{"compound": "La4AsTe2S", "space_group": "P2/m", "method": "r²SCAN+rVV10", "elastic constant (C46) [GPa]": 24.6}